First-principles data

## gaseous WOBr, name: bromooxotungsten
ωB97X-D3(BJ) results
zero-point energy: 0.089 eV

## gaseous WOCl4(NHMe2)⁻, doublet, anion of: tetrachloro(dimethylamine)oxotungsten
ωB97X-D3(BJ) results
zero-point energy: 2.854 eV

## gaseous TiH4, name: titanium tetrahydride
ωB97X-D3(BJ) results
zero-point energy: 0.613 eV
lowest harmonic frequency: 513 cm^-1
highest harmonic vibrational frequency: 1854 cm^-1

## gaseous Si(vinyl)3⁺, singlet, cation of: trivinylsilicon
ωB97X-D3(BJ) results
zero-point energy: 3.544 eV

## gaseous Zr(SiH3)4, name: tetrakis(silyl)zirconium
ωB97X-D3(BJ) results
zero-point energy: 2.557 eV

## gaseous ZnCl(OMe), name: chloro(methoxo)zinc
ωB97X-D3(BJ) results
zero-point energy: 1.165 eV
lowest harmonic frequency: 85 cm^-1
highest harmonic vibrational frequency: 3094 cm^-1

## gaseous PFCl2⁺, doublet, cation of: dichlorofluorophosphine
ωB97X-D3(BJ) results
zero-point energy: 0.192 eV

## gaseous Hf(O)H2, name: dihydridooxohafnium
ωB97X-D3(BJ) results
zero-point energy: 0.354 eV